Within ωB97M-V/SMD//B3LYP-D4 with no outer waters, [Sr(C₃H₂O₄)(H₂O)₆](aq) (square antiprismatic, singlet, ligand bound by 2 carboxyl O; ligand, in any protonation state: malonate) is found to have a HOMO energy of -9.601 eV, a LUMO energy (may be a diffuse state) of 0.405 eV, a continuum solvation energy of -299.0 kJ/mol and a dipole moment of 24.46 D.
The reaction O-H* + HfCpCl3 → O-HfCl3* + CpH (HfCpCl3 = trichloro(cyclopentadienyl)hafnium) on amorphous SiO₂ film surface with an areal OH density of 4.1/nm² (1.45 nm² cell) was studied in rev-vdW-DF2//r2SCAN+rVV10 (remark: r2SCAN+rVV10 missed its lab check on barriers; one patch of a glass that a learned potential made; the reference surface relaxed to a lower form; the slab has a lower form), where its transition-state energy (relative to the separated reactants) equals 0.17 eV.
gaseous CoCp(CO)(NH3)⁻ (doublet, in loosely held pieces, anion of: ammine(carbonyl)(cyclopentadienyl)cobalt) was studied in ωB97X-D3(BJ), where its Hirshfeld charge on the Co atom equals -0.07 e and its Hirshfeld spin population on the Co atom equals 1.31.
the gas-phase reaction cyclo[C(CCH)CHCHCHCHCH] → cyclo[C(CCH)CHCHCCHCH] + H was studied in a collision-limit estimate on r2SCAN-D4//PBE0-D3(BJ) with Lindemann falloff (remark: not checked against measurements), where its log10 of an upper bound on the rate constant in s⁻¹ (300 °C, in 100 Pa of N2) equals -24.1.